Calculated properties

According to RPBE//r²SCAN+rVV10, the reaction Cu* + Cl* + HBr(g) → CuBr* + HCl(g) at a top Cu atom (originally bonded to 3 Cl) on CuCl(110) facet (1.60 nm² cell) (remark: not checked against measurements; the whole slab distorted, so it may not be the real surface) has an energy change on ligand uptake of -0.23 eV.
According to rev-vdW-DF2//r²SCAN+rVV10, the reaction CaBr* + F* + SiBr4(g) → CaBr2* + SiFBr3(g) at a top Ca atom (originally bonded to 7 F) on CaF2(111) facet (1.52 nm² cell) (remark: not checked against measurements; a state may be metastable) has an energy change on ligand uptake of -0.51 eV.
According to RPBE//r²SCAN+rVV10, the reaction Mg(dmae)* + F* + Hdmae(g) → Mg(dmae)2* + HF(g) (dmae = 2-dimethylaminoethoxide) at a top Mg atom (originally bonded to 5 F) on MgF2(110) (1.58 nm² cell) (remark: not checked against measurements; a state may be metastable) has an energy change on ligand uptake of 1.60 eV.
At the ωB97M-V//r²SCAN+rVV10 level, the reaction Al(Me2amd)2* + F* + H(Me2amd)(g) → Al(Me2amd)3* + HF(g) (Me2amd = N,N'-dimethylacetamidinate) at a top Al atom (originally bonded to 5 F) on α-AlF3(11-20) (1.39 nm² cell) (remark: not checked against measurements; a state may be metastable) shows an energy change on ligand uptake of 1.41 eV.